{"formula": "Fr2RbNbTe4(100)", "sg": "I-42m, #121", "case": "18.4 Å thin film", "xc": "HSE06", "remark": "doubtful: the cells may differ in a second way, such as a distortion that only some of them made, so their differences needn't come from the stated change", "ionization energy [eV]": 5.19}